Computed values

hexagonal GaN, complex of a Mn atom occupying a Ga lattice site and a P atom occupying a N lattice site, charge 0, spin 2, about C3v symmetry, nucleus: Mn with 3 N at 1.99 Å and 1 P at 2.24 Å, part of the defect and with the most spin by HSE (remark: not checked against measurements) → quadrupole coupling eQVzz/h of ⁵⁵Mn 132 MHz, field-gradient asymmetry η 0.00